DFT results

PBEsol (partly with r2SCAN force constants) + T-matrix and Boltzmann transport predicts that the Ni_C defect in 4H-SiC (4H phase, Ni displaced from the quasi-cubic C site into an interstitial-vacancy-like geometry, +2 charge state, 1×10²⁰ defects per cm³, without phonon-electron scattering, isotropic average) (remark: the same calculation in r2SCAN missed its lab check on dopants that give free carriers; the defect's scattering is probably a little low; from a small supercell, whose images affect the defect strongly) has a lattice thermal conductivity at 300 K with a boundary scattering length of 20 nm of 21.7 W/(m K), a lattice thermal conductivity at 300 K with a boundary scattering length of 100 nm of 39.9 W/(m K) and a lattice thermal conductivity at 300 K with a boundary scattering length of 1000 nm of 60.7 W/(m K).